Calculated properties

According to r2SCAN, a neutral Al vacancy defect (site 2 of 2) in Al4TiGeO10 (Amm2, No. 38) (48-atom cell) has a net μ_spin per cell of 3 Bohr magnetons and a maximum site-projected spin moment of 0.701 Bohr magnetons.
According to TASK, a (11-20)-oriented surface of BaMnPtO6 (P312, No. 149) (10.2 Å film) has a maximum site-projected spin moment of 2.982 Bohr magnetons.
According to HSE06, a (010)-oriented surface of MgAg2SiSSe3 (Cm, No. 8) (16.2 Å film) has an E_surf of 0.38 J m⁻².
At the r2SCAN level, Si incorporated on the P sublattice in Zn2MnPN4 (Fmm2, No. 42) (1 in 4) (remark: doubtful) shows a net μ_spin per cell of 0.315 Bohr magnetons and a maximum site-projected spin moment of 3.465 Bohr magnetons.